Calculated properties

According to DFT-HSE06, Mn substituting for Li (12-fold site) in Li8PtO6 in R-3 (12.5% Mn) has a c-axis length of 15.75 Å, a mean distance between the dopant and its 12 nearest neighbours of 2.485 Å and a relative variation of the volume per atom of 12.34 %. At the r2SCAN+D3(BJ) level, Bi at the Mo position (BiMo) (site 1 of 2) in ordered W0.5Mo0.5S2 in Cm (1 out of 6) (remark: doubtful) shows a c-axis length of 24.69 Å. At the DFT-r2SCAN level, Bi at the Ti position (BiTi) (7-fold site) in Ti5Se4 in I4/m (dopant: Bi, 10%) shows a c-axis length of 3.594 Å, a mean distance between the dopant and its 7 nearest neighbours of 2.906 Å and a relative variation of the volume per atom of 6.633 %. At the DFT-r2SCAN level, NbTi4N5 in Fmmm shows a c-axis length of 21.38 Å, a D_calc of 6.005 g/cc, an average nearest-neighbor distance of 2.111 Å and a mean separation ⟨d⟩ between niobium and its 6 closest neighbors of 2.158 Å. At the DFT-r2SCAN level, P at the O position (PO) (site 2 of 2) in minium (lead(II,IV) oxide) (1 out of 16) shows a c-axis length of 6.730 Å, a mean distance between the dopant and its 3 nearest neighbours of 2.660 Å and a relative variation of the volume per atom of 2.003 %. At the DFT-r2SCAN level, Ga at the Co position (GaCo) (site 2 of 2) in Al5Co4Ti in P4/mmm (1 out of 16) (remark: doubtful: two programs disagree under PBEsol) shows a c-axis length of 15.56 Å. According to DFT-r2SCAN, P substituting for Zn in ilmenite-type ZnSnO3 in R-3 (25% P) (remark: doubtful) has a c-axis length of 16.48 Å and a relative variation of the volume per atom of 19.45 %. At the DFT-r2SCAN level, La substituting for Ca in CaRhF6 in R-3 (1 in 4) (remark: doubtful: two programs disagree under PBEsol) shows a c-axis length of 14.85 Å.